| compound | symmetry | case | functional | vacuum work function [eV] |
|---|---|---|---|---|
| MgInVCl6(11-20) surface | #149 | 12.6 Å thin film | DFT-PBEsol | 5.46 |